First-principles data

crystal	case	theory	remark	enthalpy of mixing from the two-dimensional end members Ga4Te2SeS and Al4Te2SeS of the same structure type [meV/atom]
Al2Ga2Te2SeS	two-dimensional (2D) nanosheet	HSE06+D3(BJ)	doubtful: it includes the strain energy of another functional's geometry	-12.85
Al3GaTe2SeS	sheet	MACE-MPA-0 (machine-learned potential)	-	-3.363